Simulation summary

Calculations on a neutral vacancy on the Ca sublattice in hexagonal CuPdCa₂P₂ (space group P-6m2, #187) (24-atom cell, from the pure elements) with HSE06 (remark: doubtful: it includes the strain energy of another functional's geometry) yield a defect formation energy of 4.44 eV.
Calculations on trigonal Al₃CuNiPdY₃ (space group P3, #143) with r2SCAN yield a lattice constant a of 7.085 Å and a lattice constant c of 3.936 Å.
Calculations on the (11-20) surface of CaVB4 (space group P6/mmm) (9.1 Å film) with PBEsol yield a density of states within about 0.2 eV of the Fermi level of 0.349 states/eV per atom.
Calculations on a Bi-for-Sc substitution in rhombohedral ScYO₂ (space group R-3m, #166) (1 in 7) with r2SCAN (remark: doubtful: the moment doesn't fit the electron count, so bands are partly filled on this k-mesh) yield a net spin moment of the cell of 1.111 μB and a largest spin moment on one atom of 0.059 μB.
With r2SCAN, we obtain for a Se-for-O substitution (site 1 of 3) in monoclinic HfAsO₄F (space group C2/m, #12) (1 in 16) a substitution energy of 3.33 eV.
Calculations on the (11-20) face of rhombohedral Nb₂Ti₂C₃N (space group R-3m, #166) (7.7 Å film) with r2SCAN yield a work function of 3.61 eV.
With HISS+SOC, we obtain for the (10-11) face of trigonal Hf₂CN₄ (space group P-3m1, #164) (14.2 Å film) an electron affinity of 2.38 eV.
Calculations on Pt2Pd8Sn (space group C2/m) with PBEsol yield a density of states within about 0.4 eV of the Fermi level of 1.167 states/eV per atom, a shear modulus (Hill average) of 58.71 GPa, a Young's modulus (Hill average) of 161.2 GPa, a Poisson's ratio (Hill average) of 0.372, a longitudinal speed of sound in a polycrystal of 4.593 km/s and a transverse speed of sound in a polycrystal of 2.070 km/s.
With AM05, we obtain for orthorhombic VNb₂ZrN₄ (space group Pmm2, #25) (remark: doubtful: it includes the strain energy of another functional's geometry) an energy of formation of -1.49 eV/atom.
With r2SCAN, we obtain for a Se-for-O substitution in rhombohedral NiSr₄O₆ (space group R-3c, #167) (4.17% Se) a calculated gap between filled and empty levels of 1.194 eV.
With PBEsol+U, we obtain for the (10-10) face of trigonal PuRb₂Cl₆ (space group P-3m1, #164) (6.3 Å film) a net moment of 0.44 μB/atom.
With r2SCAN, we obtain for orthorhombic Ga₃CdLa (space group F222, #22) a density of 7.145 g/cm³, a mean distance to the nearest neighbour of 2.723 Å and a mean distance from Cd to its 4 nearest neighbours of 2.672 Å.
With r2SCAN, we obtain for an In-for-Fe substitution in cubic Al₃Fe₂Si (space group Fd-3m, #227) (1 in 8) (remark: doubtful) a substitution energy of 3.18 eV.
With r²SCAN+D3(BJ), we obtain for HfTiZr2Se2O10 (space group Cm) an energy of formation of -2.48 eV/atom.
Calculations on the (101) face of tetragonal AuZr₄Ge (space group P4/mcc, #124) (6.3 Å film) with r2SCAN yield a work function of 3.51 eV.
Calculations on tetragonal RhLaP (space group I4₁md, #109) with HSEsol+SOC yield a density of states within about 0.2 eV of the Fermi level of 0.408 states/eV per atom.
Calculations on the (110) surface of pyrite-type RuS2 (space group Pa-3) (7.9 Å film) with HSE06@PBE yield an electron affinity of 4.65 eV.
Calculations on a Ta-for-Ti substitution in hexagonal In₃Rh₂Ti₃ (space group P-62m, #189) (1 in 9) with r²SCAN+D3(BJ) yield a substitution energy of 1.03 eV.
Calculations on a neutral vacancy on the N sublattice (next to 1 In and 5 Sc) in rhombohedral InSc₆N₇ (space group R-3, #148) (28-atom cell, from the pure elements) with rSCAN (remark: doubtful: it includes the strain energy of another functional's geometry) yield a defect formation energy of 3.38 eV.
With r2SCAN, we obtain for triclinic In₄Mg₄Ba₅ (space group P-1, #2) a density of states within about 0.4 eV of the Fermi level of 0.770 states/eV per atom.
Calculations on rhombohedral AlCo₃Sc₂ (space group R-3m, #166) with PBEsol+DMFT yield a largest lasting moment of a d shell in the paramagnet of 0.252 μB, a largest instantaneous moment of a d shell of 1.429 μB and a mass enhancement of the quasiparticles of 1.368.
With HSE06, we obtain for a Cl-for-O substitution in rhombohedral BiOsBa₂O₆ (space group R-3, #148) (1 in 18) (remark: not the ground state) a substitution energy of 1.88 eV.
With PBEsol, we obtain for Cd3ZnHgSeTe4 (space group Pm) a mean distance from Hg to its 4 nearest neighbours of 2.811 Å and a mean distance from Zn to its 4 nearest neighbours of 2.650 Å.
Calculations on a neutral Rh-on-Sb antisite (site 3 of 3) in La2Rh3AuSb4 (space group P-4m2) (30-atom cell, from the pure elements) with r2SCAN yield a defect formation energy of 2.48 eV.
Calculations on the (010) surface of Cd3S2Te (space group Imm2) (19.3 Å film) with HSE06 yield a mean distance to the nearest neighbour of 2.569 Å, a distance between the film's outermost nuclei of 17.59 Å and a shortest distance between two atoms of 2.478 Å.
Calculations on tetragonal Zn₂BaSi₂ (space group I4/mmm, #139) with BEEF-vdW yield an energy of formation of -0.30 eV/atom.
With PBEsol, we obtain for a Bi-for-Si substitution (next to 3 Ge, 2 Si and 5 W) in orthorhombic W₄Ge₃Si₅ (space group Amm2, #38) (1 in 15) a density of states within about 0.4 eV of the Fermi level of 0.204 states/eV per atom.
Calculations on the (11-20) face of trigonal Mo₃TaTi₂ (space group P3m1, #156) (6.8 Å film) with r²SCAN+SOC yield a calculated band gap of 0.00 eV.
Calculations on a two-dimensional structure of monoclinic Hf₃Se₄Te₂ (space group C2/m, #12) (2 layers) with HSE06+D3 yield a calculated smallest direct gap of 0.835 eV.
With r2SCAN, we obtain for a Cd-for-Ag substitution (next to 12 Ag) in cubic Ag₇Ni (space group Fm-3m, #225) (1 in 28) a substitution energy of -0.17 eV.
Calculations on the (010) surface of YbH2O2Cl (space group P21/m) (3.5 Å film) with SOGGA (remark: 4f levels left out) yield a calculated smallest direct gap of 4.693 eV.
With r2SCAN, we obtain for orthorhombic HfSc₂O₅ (space group Cmcm, #63) a hole mass (harmonic mean over directions) of 1.583 m_e.